DFT results

DFT (PBE) gives a (1 1 1)-oriented α-Fe surface (8.1 Å thick) (remark: doubtful: it includes the strain energy of another functional's geometry) a surface energy per unit area of 2.8 J m-2. In the lab, Fe (α (bcc), Im-3m) shows a mean surface energy of 2.2 J/m².